First-principles data

With r²SCAN, we obtain for Sr on La's site next to interstitial H in rhombohedral LaAlO3 (R-3c) (in its lowest form at each charge) (remark: rough, as the host's stress is far from linear; the pair may not be bound; depends on the cell's size; not checked against measurements) a pressure dependence of the (0/-2) level above E<sub>V</sub>, d(E<sub>T</sub> − E<sub>V</sub>)/dP of 11 meV/GPa and a d[E<sub>C</sub> − ε(0/-2)]/dP of -17 meV/GPa. With HSE, we obtain for Hf on Ge's site next to a vacancy of O in alpha-quartz GeO2 (P3121) (in its lowest form at each charge) (remark: the pair may not be bound; energies and stresses disagree on it; its two charges lie on unlike sites or axes; not checked against measurements) a pressure dependence of the (+2/0) level above E<sub>V</sub>, d(E<sub>T</sub> − E<sub>V</sub>)/dP of 20 meV/GPa and a d[E<sub>C</sub> − ε(+2/0)]/dP of 36 meV/GPa.